First-principles data

Within r²SCAN on r²SCAN+rVV10 geometries, intact adsorbed MeNHNH2 on α-cristobalite SiO$_2$(101) surface with 4.9 single silanol groups per nm² (coverage = 0.61/nm2) is found to have a ΔE$_{vac}$ relative to the adsorbate-free surface of -0.65 eV. Intact adsorbed CHF3 on hydroxylated ($\bar{1}$11) face of monoclinic-phase ZrO$_2$ bearing 4.5 bridging OH groups per square nanometer (coverage = 0.75/nm2) was studied in r²SCAN on r²SCAN+rVV10 geometries, where its ΔE$_{vac}$ relative to the adsorbate-free surface equals 0.03 eV. Within r²SCAN on r²SCAN+rVV10 geometries, the adsorbed product of the step O-H* + O-ZnEt* → (O)2Zn* + C2H6 (earlier: ZnEt2 binds at O-H and loses Et as C2H6) on hydroxylated α-Al$_2$O$_3$(0001) surface with 15.3 bridging OH groups per nm² (coverage = 0.73/nm2) (remark: the product may have lower forms) is found to have a ΔE$_{vac}$ relative to the adsorbate-free surface of 0.09 eV. The adsorbed product of the step O-GaEt2* + H2O → O-GaEt(OH)* + C2H6 (earlier: GaEt3 binds at O-H and loses Et as C2H6) on hydroxylated monoclinic HfO2(-111), with 2.3 terminal OH and 2.3 bridging OH per nm² (coverage 0.76 per nm²) was studied in r²SCAN on r²SCAN+rVV10 geometries (remark: the product may have lower forms), where its ΔE$_{vac}$ relative to the adsorbate-free surface equals -0.44 eV. Within r²SCAN on r²SCAN+rVV10 geometries, reacted NF3 (split into NO (with O from the slab, with no bond to the surface) and 3 × F (on Cu)) on bare Cu2O(111) (coverage 0.81 per nm²) (remark: another termination may be more stable; the surface is metastable, as it has a lower form; includes a rearrangement of the slab; other products may be lower) is found to have a ΔE$_{vac}$ relative to the adsorbate-free surface of 0.22 eV. Within r²SCAN on r²SCAN+rVV10 geometries, the adsorbed product of the step O-H* + TiCl4 → O-TiCl3* + HCl on β-phase Ga$_2$O$_3$ (010) facet with a hydroxyl layer of 5.8 terminally bound and 5.8 bridge-bonded OH per nm² (coverage = 0.73/nm2) (remark: the product may have lower forms) is found to have a ΔE$_{vac}$ relative to the adsorbate-free surface of 0.61 eV. Within r²SCAN on r²SCAN+rVV10 geometries, intact adsorbed HNMe2 on Si(100)-(2×1), with one OH and one H on each dimer, and every OH on the same side of the row (coverage 0.85 per nm²) (remark: the surface is metastable, as it has a lower form) is found to have a ΔE$_{vac}$ relative to the adsorbate-free surface of -0.40 eV. Intact adsorbed HfCp(NMe2)3 on bare (0001) face of beta-Si$_3$N$_4$ (coverage = 0.67/nm2) was studied in r²SCAN on r²SCAN+rVV10 geometries (remark: the surface is metastable, as it has a lower form; partly dissociated, with a bond stretched by over 18%; at best metastable, as a reacted form is lower), where its ΔE$_{vac}$ relative to the adsorbate-free surface equals -1.32 eV.